DFT results

formula  space group  theory  result
LaCuAl₆  P4/mmm  r²SCAN  free-carrier plasma frequency 3.74 eV; Fermi velocity vF (rms) 6.42 ×10⁵ m/s; figure of merit ρ0λ 24.8 ×10⁻¹⁶ Ω m²; lowest plasma frequency ωp 3.16 eV; max. plasma freq. 3.99 eV; ρλ product along the best axis 22.5 ×10⁻¹⁶ Ω m²
LiPdIn₂  Fm3̄m  r²SCAN  free-carrier plasma frequency 7.12 eV; Fermi velocity vF (rms) 11.7 ×10⁵ m/s; figure of merit ρ0λ 12.1 ×10⁻¹⁶ Ω m²